First-principles data

the reaction Ru(tmm)(CO)2* → Ru(tmm)(CO)* + CO* on Ru(10-15) (tmm: trimethylenemethane) was studied in harmonic transition-state theory on RPBE//rev-vdW-DF2, where its log10 of the forward rate constant in s⁻¹ (200 °C) equals 13.0, its log10 of the forward rate constant in s⁻¹ (300 °C) equals 13.1, its log10 of the forward rate constant in s⁻¹ (400 °C) equals 13.1 and its log10 of the backward rate constant in s⁻¹ (300 °C, per site at unit coverages) equals 10.1.
Within r²SCAN, an O–F defect pair (Oᵢ–Fᵢ) in Ge (germanium) (defect charge -1, lattice constants taken from experiment) is found to have a Bader charge of Ge (one atom 1.5 Å from the defect's centre) of 0.84 e, a Bader charge of Ge (one atom 2.0 Å from the defect's centre) of 0.59 e, a Bader charge of Ge (one atom 2.8 Å from the defect's centre) of 0.18 e, a Bader charge of Ge (mean over 2 atoms 3.0 Å from the defect's centre) of 0.03 e, a Bader charge of Ge (one atom 3.5 Å from the defect's centre) of 0.02 e and a Bader charge of Ge (mean over 2 atoms 3.6 Å from the defect's centre) of -0.01 e.